Simulation summary

A neutral Y-site vacancy (site 2 of 2) in Y6SiTe3S2 (C2/m) (simulation box of 36 atoms) was studied in HSE12s, where its N(E) within ~0.4 eV of EF equals 0.322 states/eV per atom.